Computed values

| Crystal | Symmetry | Case | Theory | Average volume per atom [Å³/atom] |
|---|---|---|---|---|
| AgPt | P4/mmm | superlattice, 1/1 stacking | DFT-PBEsol | 15.7 |